{"formula": "surface-fluorinated (-111)-oriented monoclinic HfO2 (fluorine areal density 18.3 nm⁻²)", "case": "surface Hf atom (bonded to 4 F and 4 O; 2.2 Å below the adsorbate-free surface's top heavy atom; one of 2 alike) beside intact adsorbed CoCp(CO)2, coverage 0.76 per nm²", "xc": "r²SCAN on r²SCAN+rVV10 geometries", "remark": "the surface is metastable, as it has a lower form; a bond of the surface opens", "ground-state q_Bader(Hf) [e]": 2.73}